Simulation summary

HSE06+D3 gives LiI (space group P4/nmm) a formation energy of -1.33 eV per atom. In the lab, LiI (Fm-3m) shows a formation enthalpy of -270.41 kJ/mol, or -1.4013 eV/atom (298.15 K). r2SCAN predicts that GeB2O5 (space group P3221) has a formation energy of -2.23 eV per atom. r2SCAN gives YMo2Si2C (space group P4/mmm, tetragonal) a formation energy of -0.47 eV per atom. PBEsol gives TiMo (space group Fd-3m, cubic) a formation energy of -0.07 eV per atom. r2SCAN gives ScRhP (space group P-62m, hexagonal) a formation energy of -1.39 eV per atom. r2SCAN predicts that InGa5 (space group I-4m2) has a formation energy of 0.11 eV per atom. r2SCAN+rVV10 predicts that β-zirconium monosilicide (space group Cmcm, orthorhombic) has a formation energy of -1.00 eV per atom. In the lab, ZrSi (phase not stated) shows a formation enthalpy of -147.8 kJ/mol. r2SCAN+rVV10 gives CaEuSnCl6 (space group P3m1, trigonal) a formation energy of -2.24 eV per atom.